{"compound": "Al2BP2As", "space_group": "I-4m2", "system": "Ge substituting for B, 1 in 5", "method": "LAK", "remark": "doubtful", "net spin moment of the cell [μB]": 0.999}
{"compound": "tetragonal Mg2 N4 Si1 Sn1", "space_group": "I-4", "system": "substitutional aluminum on the silicon site, under -1.5% of biaxial strain in the (001) plane, 1 in 4", "method": "GGA-PBEsol", "net spin moment of the cell [μB]": 1, "largest spin moment on one atom [μB]": 0.100}
{"compound": "monoclinic Co2 Ga1 Y2", "space_group": "C2/m", "system": "substitutional germanium on the gallium site, 1 in 6", "method": "BEEF-vdW", "remark": "doubtful", "net spin moment of the cell [μB]": 4.981}
{"compound": "rock-salt SnSe", "system": "substitutional manganese on the tin site, 1 in 16", "method": "mBJ", "net spin moment of the cell [μB]": 5, "largest spin moment on one atom [μB]": 4.282}
{"compound": "monoclinic Cl1 H2 Lu1 O2", "space_group": "P21/m", "system": "neutral missing lutetium atom, 24-atom cell", "method": "r²SCAN", "net spin moment of the cell [μB]": 3, "largest spin moment on one atom [μB]": 1.037}
{"compound": "K2VFCl4", "space_group": "P4/mmm", "system": "neutral V vacancy, 32-atom cell", "method": "HSE", "net spin moment of the cell [μB]": 3, "largest spin moment on one atom [μB]": 0.871}
{"compound": "rhombohedral Ga1 S1", "space_group": "R-3m", "system": "substitutional titanium on the gallium site, 7.14% Ti", "method": "HLE17", "net spin moment of the cell [μB]": 1, "largest spin moment on one atom [μB]": 1.040}
{"compound": "trigonal Al1 Ga3 S2 Se2", "space_group": "P3m1", "system": "neutral antisite gallium on the selenium sublattice (site 1 of 2), 32-atom cell", "method": "r2SCAN+D3(BJ)", "remark": "doubtful: the moment doesn't fit the electron count, so bands are partly filled on this k-mesh", "net spin moment of the cell [μB]": 0.556, "largest spin moment on one atom [μB]": 0.107}
{"compound": "delafossite CuGaO2", "space_group": "R-3m", "system": "substitutional mercury on the gallium site, 14.3% Hg", "method": "LDA+U", "net spin moment of the cell [μB]": 1, "largest spin moment on one atom [μB]": 0.129}
{"compound": "rhombohedral Ge1 Sb2 Te4", "space_group": "R3m", "system": "substitutional palladium on the germanium site, 1 in 7", "method": "r2SCAN+rVV10", "remark": "doubtful: the moment doesn't fit the electron count, so bands are partly filled on this k-mesh", "net spin moment of the cell [μB]": 1.749, "largest spin moment on one atom [μB]": 0.410}
{"compound": "B-Nb2O5", "space_group": "C2/c", "system": "substitutional selenium on the niobium site, 1 in 8", "method": "r2SCAN+D3(BJ)", "net spin moment of the cell [μB]": 1, "largest spin moment on one atom [μB]": 0.152}
{"compound": "FeSi-type RuSi", "space_group": "P213", "system": "Rh substituting for Ru, 1 in 16", "method": "r²SCAN", "remark": "doubtful: the moment doesn't fit the electron count, so bands are partly filled on this k-mesh", "net spin moment of the cell [μB]": 0.680, "largest spin moment on one atom [μB]": 0.139}